Simulation summary

1. Cd5ZnSSe5 (P3m1), -3% biaxial strain in the (0001) plane: GW (G0W0 from r2SCAN) calculated Eg 1.46 eV
2. Li2MoF6 (#149), ε_biax = -1.5% in the (0001) plane, all other strains zero: DFT-HSE06 calculated Eg 2.17 eV
3. Y4HfRh5 (#123): DFT-PBEsol volume per atom 18.8 Å^3/atom
4. VPtSe2Te2 (#8), two-up, one-down spin sequence: HISS density of states within about 0.4 eV of the Fermi energy 0.166 states/eV per atom, spin polarisation of the electronic states near the Fermi level 5.68 %, maximum local spin moment 1.403 Bohr magnetons, energy with respect to the calculation started from parallel spins 32.19 meV per V atom